HSE06 hybrid DFT run on Si on C's site near the interface of nitrided SiO2 on the polar faces of 4H-SiC, 0.7 Å into the 4H-SiC from interface 1, the Si face, (0001), of 4H-SiC against nitrided SiO2, at a site bonded to 4 Si (remark: one site in one model; includes a wider rearrangement of the stack; this method missed its lab check) finished: vertical level above valence band of 4H-SiC (charge +1 to 0) = 2.13 eV, relaxation energy after the vertical transition (charge +1 to 0) = 0.79 eV, vertical level above valence band of 4H-SiC (charge 0 to +1) = 0.53 eV, relaxation energy after the vertical transition (charge 0 to +1) = 0.82 eV, mass-weighted displacement ΔQ between the charge states (+1/0) = 2.7 amu^½ Å